Calculated properties

[r²SCAN] Li3CaZn8 (P3m1): hyperbolic spectral bandwidth Δ(ħω) = 0.00 eV, ⟨ε2^inter⟩ (800–2500 nm) = 65
[r²SCAN] Ba2Ga7Si (P-4m2): hyperbolic spectral bandwidth Δ(ħω) = 0.00 eV, ⟨ε2^inter⟩ (800–2500 nm) = 29
[r2SCAN+rVV10] Y6TeSe5 (C2/m): hyperbolic spectral bandwidth Δ(ħω) = 0.00 eV, ⟨ε2^inter⟩ (800–2500 nm) = 22
[r²SCAN] BaAuZn2Al (Imm2): hyperbolic spectral bandwidth Δ(ħω) = 0.00 eV, ⟨ε2^inter⟩ (800–2500 nm) = 36